First-principles data

Within r²SCAN, In substituting for Pb in PbTi3O7 (P21/m) (1 in 4) is found to have a substitution energy of 0.7 eV.

Within r²SCAN, a Ge-for-Si substitution (Ge_Si) (4-fold site) in rhombohedral NiIrSi4 (R-3m, No. 166) (1 in 16) is found to have a substitution energy of 0.7 eV.

A vanadium-for-Te substitution in rhombohedral Na2SiTeO6 (R3, No. 146) (1 in 4) was studied in HSE06 (remark: doubtful: two programs disagree under PBEsol), where its substitution energy equals -1.8 eV.

Within vdW-DF-cx, an Al-for-Sn substitution (Al_Sn) in trigonal SnZrS2Se2 (P-3m1, No. 164) (1 in 4) (remark: doubtful: it includes the strain energy of another functional's geometry) is found to have a substitution energy of -0.9 eV.

Within PBEsol, an Ir-for-Be substitution (Ir_Be) in zinc blende beryllium sulfide (1 in 27) is found to have a substitution energy of 4.7 eV.

A Se-for-C substitution (Se_C) in tetragonal yttrium dicarbide (I4/mmm, No. 139) (1 in 16) was studied in PBEsol, where its substitution energy equals 1.2 eV.

Within PET-OMat-S (machine-learned potential), a Cd-for-In substitution (Cd_In) (next to 2 Sb and 2 Te) in tetragonal In3AgSb2Te2 (P-4m2, No. 115) (1 in 12) is found to have a substitution energy of 0.3 eV.

A Ge-for-Ga substitution (Ge_Ga) in rhombohedral GaZnCu2Y4 (R-3m, No. 166) (1 in 4) was studied in PET-OMat-S (machine-learned potential), where its substitution energy equals -0.5 eV.

A P-for-N substitution (P_N) in orthorhombic SnZr3N (Cmcm, No. 63) (1 in 6) was studied in r²SCAN, where its substitution energy equals 1.2 eV.

An I-for-Te substitution (I_Te) (3-fold site) in tellurobismuthite (bismuth telluride) (1 in 21) was studied in PET-OMAD-S+D3(BJ) (machine-learned potential), where its substitution energy equals -0.6 eV.

Within r²SCAN, a Te-for-As substitution (Te_As) (site 5 of 6) in triclinic In7As6Sb (P1, No. 1) (1 in 12) (remark: doubtful) is found to have a substitution energy of 0.4 eV.

Co substituting for Pd in SrPdP (P213) (1 in 8) was studied in HSE06, where its substitution energy equals 1.5 eV.

Within r2SCAN+SOC, a W-for-In substitution (W_In) in cubic InPd (Pm-3m, No. 221) (1 in 16) is found to have a substitution energy of 3.3 eV.

Within LDA, a Cu-for-Sn substitution (Cu_Sn) in rhombohedral SnSb2Te4 (R-3m, No. 166) (1 in 4) (remark: doubtful: it includes the strain energy of another functional's geometry) is found to have a substitution energy of 1.0 eV.

Within HSE06, a Sb-for-Ge substitution (Sb_Ge) (site 1 of 5) in triclinic ordered Sn0.5Si3Ge2.5C (P1, No. 1) (1 in 10) is found to have a substitution energy of 1.0 eV.

A Zr-for-Y substitution (Zr_Y) in orthorhombic PtRhYSi2 (Cmme, No. 67) (1 in 6) was studied in vdW-DF3-opt1 (remark: doubtful: it includes the strain energy of another functional's geometry), where its substitution energy equals 1.1 eV.